Computed values

When W on the Al site at the Σ11 (113)[1-10] symmetric tilt GB in L1_2 Al3Sc (GB solute coverage = 0.9 atoms nm⁻²) is calculated with RPBE (remark: not checked against measurements), the segregation energy from the same sort of site in bulk Al3Sc (negative if bound) (most stable site) is -0.05 eV.